DFT results

1. Ir3InAl2 (P4/mmm, #123), neutral iridium on the aluminum site, supercell of 24 atoms: DFT-r2SCAN mean outward shift of the defect site's first shell of neighbours 0.040 Å, largest shift of a host atom 0.060 Å